compound & system & theory & remark & result \\
\hline
missing O atom near the interface of amorphous ZrO$_2$ with amorphous Al$_2$O$_3$ & 3-coordinated site (all Al) in amorphous Al$_2$O$_3$, 4.1 Å away from interface 1 & HISS & one site in one model; includes a wider rearrangement of the stack; not converged with the cell's size; the same calculation in HSE06 missed its lab check & (+1/0) charge transition level above the VBM of amorphous ZrO$_2$ 5.01 eV \\
an O vacancy with added H near the interface of amorphous ZrO2 on amorphous SiO2 & 0.3 Å into the amorphous ZrO2 from interface 1 & HSE06 & one site in one model; the passivant doesn't stay bonded at the defect; includes a wider rearrangement of the stack; this method missed its lab check & (+3/+1) charge transition level above the VBM of amorphous ZrO$_2$ 2.71 eV \\